When an O vacancy near the interface of amorphous SiO2 on β-Ga2O3(010) (0.8 Å into the β-Ga2O3 from interface 1, at a site bonded to 2 Ga + 1 Si) is calculated with HSE (remark: one site in one model; a metastable level; this method missed its lab check; includes rebonding), the vertical level above valence band of β-Ga2O3 (charge +1 to 0) is 4.28 eV, the relaxation energy after the vertical transition (charge +1 to 0) is 1.42 eV, the vertical level above valence band of β-Ga2O3 (charge 0 to +1) is 0.78 eV, the relaxation energy after the vertical transition (charge 0 to +1) is 2.08 eV and the mass-weighted displacement ΔQ between the charge states (+1/0) is 15.4 amu^½ Å.